Zn2Hg2SSe3 (Cm) by r²SCAN+D3(BJ)+SOC (remark: doubtful: the gap is so narrow that the bands may be crossed or inverted) -> calculated band gap 0.10 eV
monoclinic Ir3PtGe4 (Pm, #6), ruthenium incorporated on the iridium sublattice (site 1 of 3), 1 out of 12 by HSE06 -> density of states within about 0.4 eV of the Fermi level 0.268 states/eV per atom
tetragonal La4AgAl(1 1 0) (P4/mmm, #123), 8.2 Å thick film by PBEsol -> work function 3.18 eV
tetragonal InGa4BAs6 (P-4m2, #115), neutral boron-on-arsenic antisite defect (next to 2 Ga and 2 In), supercell size: 24 atoms, reference: pure elements by r²SCAN+rVV10 -> defect formation energy 2.65 eV